{"formula": "TaNb3AsP3", "sg": "Cm", "case": "(010) surface, 5.0 Å film", "xc": "optB88-vdW", "work function Φ [eV]": 4.61}
{"formula": "ordered Sn0.5Ge0.5Te2", "case": "two-dimensional (2D) nanosheet", "xc": "PBEsol", "remark": "doubtful", "work function Φ [eV]": 5.00}
{"formula": "B20 MnSi", "sg": "P213", "case": "(001) surface, 4.5 Å film", "xc": "LDA", "work function Φ [eV]": 4.64}
{"formula": "TiAl3-type Ga3Nb(100) surface", "case": "d_slab = 5.7 Å", "xc": "PBEsol", "work function Φ [eV]": 4.48}
{"formula": "CuPt(10-11) surface", "sg": "R-3m", "case": "d_slab = 6.9 Å", "xc": "LDA", "work function Φ [eV]": 5.64}
{"formula": "SnTaS4", "sg": "P2/m", "case": "two-dimensional (2D) nanosheet, 1-layer", "xc": "LDA", "work function Φ [eV]": 5.78}
{"formula": "Hg2Mg(110) surface", "sg": "I4/mmm", "case": "d_slab = 5.5 Å", "xc": "PBE", "work function Φ [eV]": 3.98}
{"formula": "Ru2VTa(110) surface", "sg": "P4/mmm", "case": "d_slab = 6.2 Å", "xc": "PBEsol", "work function Φ [eV]": 4.76}
{"formula": "MoCoS2Se2", "sg": "Cm", "case": "two-dimensional (2D) nanosheet, 2-layer", "xc": "rev-vdW-DF2", "work function Φ [eV]": 5.05}
{"formula": "SnPbGe2", "sg": "Pmn21", "case": "(100) surface, 6.6 Å film", "xc": "rev-vdW-DF2", "work function Φ [eV]": 4.81}
{"formula": "SnSTe", "sg": "P3m1", "case": "two-dimensional (2D) nanosheet, 2-layer", "xc": "LDA", "work function Φ [eV]": 5.66}
{"formula": "TaCrO4(100) surface", "sg": "Cmmm", "case": "d_slab = 9.7 Å", "xc": "vdW-DF-C09", "work function Φ [eV]": 4.86}
{"formula": "NiNbSi(110) surface", "sg": "F-43m", "case": "d_slab = 8.0 Å", "xc": "WC", "remark": "doubtful", "work function Φ [eV]": 4.48}
{"formula": "Al5Cu", "case": "slab model of the (001) surface, slab thickness ca. 13 Å, Miller indices {111} in the underlying cubic lattice, Pt substitution at the outermost Al positions", "xc": "r2SCAN", "work function Φ [eV]": 4.70}
{"formula": "Bi", "case": "slab model of the (11-20) surface, t ≈ 9 Å, outermost Bi atoms replaced with Ge", "xc": "PBE", "work function Φ [eV]": 4.33}
{"formula": "NbAs(100) surface", "sg": "I41md", "case": "d_slab = 8.6 Å", "xc": "SCAN", "work function Φ [eV]": 4.69}
{"formula": "AlHf3N(110) surface", "sg": "Cmcm", "case": "d_slab = 6.3 Å", "xc": "PBEsol", "work function Φ [eV]": 3.58}
{"formula": "TaAl", "sg": "P-6m2", "case": "(11-20) surface, 8.8 Å film", "xc": "optB86b-vdW", "work function Φ [eV]": 3.97}
{"formula": "2H-VS2", "sg": "P63/mmc", "case": "two-dimensional (2D) nanosheet, 2-layer", "xc": "PBE+D3(BJ)", "work function Φ [eV]": 5.97}
{"formula": "ordered TaS0.5Se1.5", "sg": "Pm", "case": "two-dimensional (2D) nanosheet, 2-layer", "xc": "rev-vdW-DF2", "remark": "doubtful", "work function Φ [eV]": 5.75}
{"formula": "ordered AlP0.5As0.5(11-20) surface", "sg": "R-3m", "case": "d_slab = 5.5 Å", "xc": "RPBE", "work function Φ [eV]": 4.49}
{"formula": "MnP-type PdSi", "sg": "Pnma", "case": "(001) surface, 12.4 Å film", "xc": "rev-vdW-DF2", "work function Φ [eV]": 4.62}
{"formula": "ordered W0.5Mo0.5SeTe", "sg": "Pmn21", "case": "two-dimensional (2D) nanosheet, 2-layer", "xc": "r2SCAN+D3(BJ)", "remark": "doubtful", "work function Φ [eV]": 4.50}
{"formula": "FeNi(001) surface", "sg": "C2/m", "case": "d_slab = 12.8 Å", "xc": "r2SCAN", "work function Φ [eV]": 4.16}